Computed values

We ran r2SCAN on Cu on Y's site in rhombohedral YOF in R-3m (remark: this charge state isn't settled) and found that its nearest-neighbour Cu–O distance, charge state +2 is 1.79 angstrom, its Cu off-site displacement, q = +2 is 0.75 angstrom, its nearest-neighbour Cu–O distance, charge state 0 is 1.81 angstrom, its Cu off-site displacement, q = 0 is 0.99 angstrom, its nearest-neighbour Cu–O distance, charge state -1 is 1.92 angstrom and its Cu off-site displacement, q = -1 is 0.89 angstrom.
We ran PBE0-D3(BJ)//ωB97X-D3(BJ) on the gas-phase DI channel e⁻ + IrOBr → 2e⁻ + IrO⁺ + Br (remark: not checked against measurements) and found that its thermochemical threshold at 0 K is 12.70 eV.
When a Ti atom occupying a Si lattice site complexed with a vacant N site (Ti(Si)–Va(N)) in β-silicon nitride in P6_3/m (charge -3, spin 1, on the N site with 3 Si at a mean 1.74 Å, about Cs symmetry, nucleus: Si with 4 N at 1.66 to 1.76 Å, 3.3 Å from the atom with the most spin) is calculated with r2SCAN on HSE06 geometries (remark: the ground state is unsure; the isotropic part lacks core polarization), the isotropic hyperfine constant a(²⁹Si) is -13.7 MHz and the ²⁹Si anisotropic HFCC A_aniso (A∥ = A_iso + 2A_aniso) is -0.87 MHz.
When gaseous GeOF (name: fluorooxogermanium) is calculated with ωB97M-V//ωB97X-D3(BJ) (remark: not checked against measurements), the adiabatic ionization energy is 10.36 eV, the E(neutral) − E(anion) with both at the neutral equilibrium geometry is 3.11 eV, the AEA is 3.32 eV and the anion vertical detachment energy is 3.49 eV.